Simulation summary

Crystal	Space group	Functional	Emission linewidth of Eu²⁺ at T = 300 K [meV]
KAlF4	P4/mbm	a calculation of Eu²⁺'s light (r2SCAN+U ΔSCF and a learned potential's force constants)	231
trisodium orthoborate	P63/m, No. 176	a calculation of Eu²⁺'s light (r2SCAN+U ΔSCF and a learned potential's force constants)	375
ordered Na0.5Li1.5Se	P-4m2, No. 115	r2SCAN+U ΔSCF (by force constants at a structure that a learned potential relaxed and DFT didn't)	216
K2NaAlP2	Ibam, No. 72	a calculation of Eu²⁺'s light (r2SCAN+U ΔSCF and a learned potential's force constants)	180
CsBaBr3	R3c, No. 161	a calculation of Eu²⁺'s light (r2SCAN+U ΔSCF and a learned potential's force constants)	210
Na3B7O12	I-43d, No. 220	a calculation of Eu²⁺'s light (r2SCAN+U ΔSCF and a learned potential's force constants)	224
calcium carbodiimide	R-3m, No. 166	a calculation of Eu²⁺'s light (r2SCAN+U ΔSCF and a learned potential's force constants)	402